bare monoclinic ZrO2(-111), O atom (in ClMoO2; bonded to Mo, and to Zr of the surface; one of 2 alike) of the adsorbed product of the step MoO2Cl2 → MoO2Cl* + Cl*, coverage 0.75 per nm² by r2SCAN ΔSCF on r2SCAN+rVV10 geometries (remark: not checked against measurements; the product may have lower forms) → O 1s core-level shift (CLS) from the line of O bound to Mo in gas-phase MoO2Cl2 -2.12 eV, ΔBE_initial(O 1s) vs. O bonded to Mo in MoO2Cl2(g) -0.53 eV, final-state relaxation contribution to the O 1s chemical shift from oxygen bonded to molybdenum in the free MoO2Cl2 molecule -1.59 eV
shorted thin-film capacitor of wurtzite-structured Al0.67Sc0.33N(0001) with Ti-terminated TiN(111) as top and bottom electrodes, 8 cation planes thick, ordered alloy with zigzag chains of the rarer cation, rock-salt TiN strained to fit the film, single domain, with 1/3 N added for each outermost cation at its top interface, polarized away from the top interface by LDA on r2SCAN+rVV10 geometries (remark: not checked against measurements; the electrode is strained by up to 5.6%; an interface reacted; includes any change in the interface's reconstruction) → ΔE vs. the stoichiometric interface (ref. N2, 0 K, uncorrected) -1.48 eV per N added
Ni2Al3 (No. 164), H substituting for Al in an off-center position, Al site, Wyckoff position 2d by r2SCAN meta-GGA (remark: not checked against measurements) → formation energy relative to the most stable H site in the extreme Ni-rich limit, where a native defect has zero formation energy 1.89 eV, formation energy relative to the most stable H site in the extreme Al-rich limit, where a native defect has zero formation energy 2.55 eV, formation energy above that of the most favorable H site, for chemical potentials at the middle of their allowed range 2.22 eV
gaseous Co(HCOO)(CO)2 by ωB97M-V//ωB97X-D3(BJ) (remark: the singlet is spin-contaminated, so the true gap may be twice this) → singlet energy relative to the triplet 29.4 kJ/mol
In-Zn-O in the amorphous phase (In:Zn at. ratio 5:1), O atom (bonded to 3 In and 1 Zn at 2.05 to 2.19 Å), melt-quench model no. 2, without defects by r2SCAN meta-GGA (remark: such values missed their lab check; a learned potential made the glass) → oxygen-17 quadrupolar coupling C_Q -1.62 MHz, quadrupole asymmetry parameter η 0.84
gaseous ScF by ωB97M-V//PBE0-D3(BJ) (remark: spin-contaminated; a ground state's spin is unsure) → spin multiplicity of the ground state 1
reactant complex (MoO2Br2 + SiH3NHSiH3 → MoO(N(SiH3)2)(OH)Br2, gas phase), singlet; second reactant: a molecular model of an imide bridge; surface modeled: silicon nitride by ωB97M-V//ωB97X-D3(BJ) (remark: not checked against measurements) → enthalpy change from the free reactants at 298 K -35.7 kJ/mol
amorphous Hf2Si2O5N2 network, reaction Hf-O + H2O → Hf-OH + H-O of one molecule with one Hf-O bond, for cleavage of one 2.21 Å bond selected for a low transition-state energy, where the attacked Hf has 6 O neighbors and the departing O has 3 Hf neighbors, with angles of 99° and 137° to the bond at that O by PBE0-D3(BJ) on r2SCAN+rVV10 geometries (remark: a learned potential made the glass) → computed zone-center band gap of the bare supercell before adding the molecule 4.85 eV, computed zone-centre energy gap of the cell before the neighbouring molecule reacts 4.91 eV